Computed values

Within r²SCAN+rVV10, a neutral nickel monovacancy (V_Ni) (site 1 of 5) in TaNi14Ga (P4/mmm) (32-atom simulation cell, with respect to the elemental phases) is found to have a formation energy of 1.56 eV. Within r2SCAN meta-GGA, a phosphorus-on-sulfur substitution (P_S) (next to 3 Cd and 1 Hg) in Cd3Hg2Zn2S7 (R3m) (with 14.3% phosphorus) is found to have a calculated gap between filled and empty levels of 0.000 eV. Within r²SCAN+SOC, the (010) surface of BaPdIn (C2/m) (4.7 Å film) is found to have a density of states within about 0.2 eV of the Fermi level of 0.546 states/eV per atom. An indium-on-tin substitution (In_Sn) in NbNiSn (P6_3/mmc) (1 of 12 replaced) was studied in r2SCAN meta-GGA, where its lattice constant a equals 4.402 Å, its lattice constant c equals 5.825 Å, its mean distance from the doped site to its 3 nearest neighbours equals 2.548 Å and its change in volume per atom equals -0.006 %.